When Pt10InSn (#12) is calculated with r2SCAN, the mean distance from In to its 12 nearest neighbours is 2.831 Å and the mean distance from Sn to its 12 nearest neighbours is 2.826 Å.